| Formula | Space group | System | Method | Result | experimental value |
|---|---|---|---|---|---|
| orthorhombic BiIrS | No. 29 | - | SevenNet-l3i5+D3(BJ) (machine-learned potential) | bulk modulus 133 GPa | - |
| orthorhombic Al5Fe6Mn(010) surface | No. 65 | 18.0 Å thick film | BLYP | magnetic moment 0.54 μB per atom | - |
| CrMoAs2 | Pmc21 | - | v2-sregTM | computed band gap 0.00 eV | - |
| monoclinic MgSrC4 | No. 12 | - | DFT-PBEsol | formation energy 0.28 eV per atom | - |
| L12 Ni3Mn | - | - | DFT-r2SCAN | magnetic moment 1.38 μB per atom | saturation moment per atom 1.02 μB (Cu3Au type (L1_2)) |
| L12 TiIr3 | Pm-3m | V substituting for Ir, 1 in 24 | DFT-HSE06 | density of states within about 0.4 eV of the Fermi level 0.479 states/eV per atom | - |
| orthorhombic europium dihydride(001) surface | No. 62 | 13.8 Å thick film | DFT-PBEsol | ionization energy 2.15 eV | - |
| tetragonal AuCo2Zr3 | No. 123 | - | HSE12s | computed band gap 0.00 eV | - |